Calculated properties

Formula; Symmetry; System; Functional; Remark; Result
Sr2TiMnO6; P4/mmm, tetragonal; -; WC; not the ground state; calculated energy gap 0.00 eV
Nb2HfN3; Immm; at 3 GPa; GGA-PBEsol; -; "unit-cell parameter a 3.092 angstrom; b-axis length 4.380 angstrom; c-axis length 9.508 angstrom; density 10.48 g/cm^3; mean nearest-neighbor separation 2.173 angstrom; mean Hf-site bond distance (CN = 6) 2.168 angstrom"
GaBNP; P-6m2, hexagonal; on the lattice of AlBNP; LDA; without LO-TO splitting; highest Γ-point phonon frequency 1036 cm⁻¹
NbMoCN; C2; -3% biaxial strain in the (001) plane, other dimensions held; GGA-PBEsol; -; "near-Fermi-level density of states (DOS, window half-width ≈ 0.2 eV) 0.166 states/eV per atom; E_strained − E_unstrained 55.52 meV atom⁻¹; ⟨σ_∥⟩ (tension positive) -30.18 GPa"